Mg2In2Te5 (#164)
functional: r²SCAN+rVV10
hydrogenic donor binding energy: 8.1 meV
effective donor Bohr radius a_D: 59.9 Å
static relative permittivity ε_r screening a point charge: 14.9

Ra5YO6 (#12)
functional: DFT-r2SCAN
ρ_calc: 8.54 g/cm^3
ΔE vs. competing phases: 68 meV/atom
E_coh per atom: 5.02 eV atom⁻¹
DOS at the Fermi level: 0.18 per eV per atom

RbSnTe2 (#140)
functional: r²SCAN+rVV10
volume per atom: 36 Å³ per atom

Sm3SiS6Cl (P21), (101) surface
functional: DFT-r2SCAN
E_surf: 0.6 J m⁻²